Simulation summary

Crystal; Space group; System; Theory; Result
InAl5N6; No. 157; biaxially strained by -1.5% in the (0001) plane; PET-OMAD-S (machine-learned potential); mean atomic volume 11.0 Å³/atom
Sn2Ge5Si5; No. 1; -; r2SCAN; calculated band gap 0.26 eV
ordered Al0.5Ga0.5As; No. 8; ordered Cm structure with 56% unlike-atom pairs; PET-OMat-S (machine-learned potential); E_f -0.40 eV/atom
Al2In2N3Sb; No. 156; -; r²SCAN+D3(BJ); calculated band gap 0.00 eV
Ag2H2PCl; No. 6; biaxially strained by +1% in the (100) plane, cell otherwise fixed; PBE+D3; calculated band gap 0.84 eV
CdHgZnTe3; Cc; -; PET-OMat-S (machine-learned potential); "arithmetic mean of the Voigt and Reuss shear moduli 15.64 GPa; E_Hill 41.03 GPa; frequency of the highest optical mode at Γ in the computed cell 163.9 cm^-1; configurational energy relative to the ordered Cm structure containing 71% unlike pairs -0.057 meV per atom; VRH Poisson's ratio 0.312; longitudinal wave velocity of the polycrystalline aggregate 3.042 km s⁻¹"
spinel cobalt rhodium oxide; -; biaxially strained by -2% in the (001) plane; mBJ; magnetization M 0.00 μ_B/atom
Co7Fe9; No. 221; -2.4% axial strain along [110] at fixed cross-section; PBE; magnetization M 2.28 μ_B/atom